LiC(112) [Immm] on an Ag<sub>2</sub>BaS<sub>2</sub>(0001) [P-3m1] substrate by r²SCAN+rVV10 with HSE06 band edges => VBO (film relative to the substrate) -1.80 eV, CBO (film relative to the substrate) 0.856 eV
NiTiO<sub>3</sub>(0001) [R-3] on a BaMg<sub>2</sub>P<sub>2</sub>(0001) [P-3m1] substrate by r²SCAN+rVV10 with HSE06 band edges => VBO (film relative to the substrate) -2.39 eV, CBO (film relative to the substrate) 0.0193 eV
SnO(001) [P4/nmm] on a SrZrO<sub>3</sub>(100) [Pm-3m] substrate by r²SCAN+rVV10 with HSE06 band edges => VBO (film relative to the substrate) 1.88 eV, CBO (film relative to the substrate) -2.72 eV
NaBr(100) [Fm-3m] on a SrSi<sub>6</sub>N<sub>8</sub>(100) [Imm2] substrate by r²SCAN+rVV10 with HSE06 band edges => VBO (film relative to the substrate) -0.503 eV, CBO (film relative to the substrate) 0.393 eV
CuAlO<sub>2</sub>(01-12) [R-3m] on a MgO(100) [Fm-3m] substrate by r²SCAN+rVV10 with HSE06 band edges => VBO (film relative to the substrate) 2.24 eV, CBO (film relative to the substrate) -0.960 eV
MgTiO<sub>3</sub>(01-12) [R-3] on a SiGe(110) [F-43m] substrate by r²SCAN+rVV10 with HSE06 band edges => VBO (film relative to the substrate) -4.15 eV, CBO (film relative to the substrate) 0.105 eV
P-3m1 CaCd2P2(0001) on P42/nmc HfO2(101) by r²SCAN+rVV10 with HSE06 band edges => VBO (film relative to the substrate) 4.78 eV, CBO (film relative to the substrate) 0.0908 eV
RbTmS<sub>2</sub>(10-11) [R-3m] on a ZnF<sub>2</sub>(100) [P4<sub>2</sub>/mnm] substrate by r²SCAN+rVV10 with HSE06 band edges (remark: 4f levels left out) => VBO (film relative to the substrate) 4.12 eV, CBO (film relative to the substrate) 1.14 eV
BiVO<sub>4</sub>(010) [Pbcn] on a ScNbO<sub>4</sub>(010) [P2/c] substrate by r²SCAN+rVV10 with HSE06 band edges => VBO (film relative to the substrate) 0.0134 eV, CBO (film relative to the substrate) -1.57 eV
Fm-3m Ar(110) on Pnma MoO3(100) by r²SCAN+rVV10 with HSE06 band edges => VBO (film relative to the substrate) -1.45 eV, CBO (film relative to the substrate) 5.76 eV
BaO(100) [Fm-3m] on a K<sub>2</sub>HgO<sub>2</sub>(001) [I4/mmm] substrate by r²SCAN+rVV10 with HSE06 band edges => VBO (film relative to the substrate) 1.32 eV, CBO (film relative to the substrate) 1.26 eV
BaAgP(0001) [P6<sub>3</sub>/mmc] on a Si(111) [Fd-3m] substrate by r²SCAN+rVV10 with HSE06 band edges => VBO (film relative to the substrate) 0.482 eV, CBO (film relative to the substrate) 0.102 eV
Pnma GeSe(100) on P63/mmc MoSe2(0001) by r²SCAN+rVV10 with HSE06 band edges => VBO (film relative to the substrate) 0.490 eV, CBO (film relative to the substrate) 0.420 eV
P-43m Cu3TaSe4(110) on Fd-3m Si(100), fit 3 by r²SCAN+rVV10 with HSE06 band edges => VBO (film relative to the substrate) -0.790 eV, CBO (film relative to the substrate) 0.489 eV
Pb<sub>2</sub>ZrTiO<sub>6</sub>(110) [I4mm] [perovskite (100)] on a PbTiO<sub>3</sub>(110) [Pm-3m] substrate by r²SCAN+rVV10 with HSE06 band edges => VBO (film relative to the substrate) 0.559 eV
P212121 As2O5(100) on C2/m Ga2O3(100) by r²SCAN+rVV10 with HSE06 band edges => VBO (film relative to the substrate) -0.390 eV, CBO (film relative to the substrate) -0.768 eV
CuInO<sub>2</sub>(01-12) [R-3m] on an AgAlS<sub>2</sub>(110) [I-42d] substrate by r²SCAN+rVV10 with HSE06 band edges => VBO (film relative to the substrate) 0.350 eV, CBO (film relative to the substrate) -1.16 eV
Co<sub>3</sub>O<sub>4</sub>(111) [Fd-3m] on a ScAlN<sub>2</sub>(100) [Pmc2<sub>1</sub>] [wurtzite (11-20)] substrate by r²SCAN+rVV10 with HSE06 band edges => VBO (film relative to the substrate) -1.09 eV, CBO (film relative to the substrate) -2.10 eV
P-3m1 MgO2H2(0001) on F-43m GaAs(110), fit 2 by r²SCAN+rVV10 with HSE06 band edges => VBO (film relative to the substrate) -0.547 eV, CBO (film relative to the substrate) 4.69 eV
R-3m NaInS2(10-11) on C2/c SrSiO3(100), fit 3 by r²SCAN+rVV10 with HSE06 band edges => VBO (film relative to the substrate) 1.90 eV, CBO (film relative to the substrate) -1.75 eV
R-3 ScCl3(0001) on F-43m GaSb(110) by r²SCAN+rVV10 with HSE06 band edges => VBO (film relative to the substrate) -4.26 eV, CBO (film relative to the substrate) 0.280 eV
BaTiO<sub>3</sub>(010) [Amm2] on a BP(110) [F-43m] substrate by r²SCAN+rVV10 with HSE06 band edges => VBO (film relative to the substrate) -2.82 eV, CBO (film relative to the substrate) -1.25 eV
ScVO<sub>4</sub>(110) [I4<sub>1</sub>/amd] on a Na<sub>3</sub>As(10-10) [P6<sub>3</sub>/mmc] substrate by r²SCAN+rVV10 with HSE06 band edges => VBO (film relative to the substrate) -3.56 eV, CBO (film relative to the substrate) -0.141 eV
Pnma Bi2S3(100) on P21/m Bi2In4S9(001) by r²SCAN+rVV10 with HSE06 band edges => VBO (film relative to the substrate) -0.0230 eV, CBO (film relative to the substrate) -0.702 eV